* polar orthorhombic (Pca21) HfO2 with In on 3.12% of the cation sites and Ta on 3.12% of the cation sites, stress-free, one quasi-random Hf30InTaO64 cell, single domain, axis 1 the long one and 3 along the polarization as counted from fluorite: r2SCAN (remark: not checked against measurements) 33 component of the piezoelectric stress tensor e -1.30 C m⁻², 31 component of the piezoelectric stress tensor e -2.00 C m⁻², 32 component of the piezoelectric stress tensor e -1.47 C m⁻², 15 component of the piezoelectric stress tensor e -0.31 C m⁻², 24 component of the piezoelectric stress tensor e 0.62 C m⁻²
* wurtzite GaN with 16.7% Gd on the cation sublattice, (0001) film, εxx = εyy = +1%, single SQS cell (Ga40Gd8N48), single ferroelectric domain: r2SCAN+rVV10 (remark: not checked against measurements) 33 component of the piezoelectric stress tensor e 1.40 C m⁻², 31 component of the piezoelectric stress tensor e -0.50 C m⁻², 15 component of the piezoelectric stress tensor e -0.29 C m⁻², e31,eff of a substrate-clamped thin film -1.05 C m⁻²